Computed values

When the (100) facet of ruthenium aluminum boride (Ru3Al2B2) (space group No. 65) (thickness t = 7.6 Å) is calculated with r²SCAN, the mean density of states in a window of roughly ±0.2 eV centred on EF is 0.479 states/eV per atom. We ran r2SCAN+SOC on Hg substituting for In (site 1 of 2) in Ti2In5 (space group P4/mbm) (1 in 20) and found that its mean density of states in a window of roughly ±0.4 eV centred on EF is 0.659 states/eV per atom.